Simulation summary

Ru2HfSi (ruthenium hafnium silicide) (space group P4/mmm) by PET-OMAD-S (machine-learned potential) -> θD^el 447.1 K
CrN (chromium nitride) (space group P-6m2) by r²SCAN -> θD^el 993.9 K
Nb-Mo-Ru compound Nb3MoRu2 (space group Cmmm) by GGA-PBEsol -> θD^el 400.6 K
Ta-Fe compound Ta5Fe (space group Cmmm) by GGA-PBEsol -> θD^el 286.5 K